{"compound": "triclinic HInS", "space_group": "P-1", "system": "neutral H-site vacancy (V_{H}), 24-atom cell, chemical potentials of the pure elements", "method": "vdW-DF-cx", "remark": "doubtful: it includes the strain energy of another functional's geometry", "ΔEf [eV]": 2.35}
{"compound": "rhombohedral Al2Mo5Ti", "space_group": "R-3m", "system": "neutral Mo-site vacancy (V_{Mo}) (next to 4 Al, 9 Mo and 1 Ti), 32-atom cell, chemical potentials of the pure elements", "method": "HSE06 hybrid DFT", "remark": "doubtful: it includes the strain energy of another functional's geometry", "ΔEf [eV]": -0.44}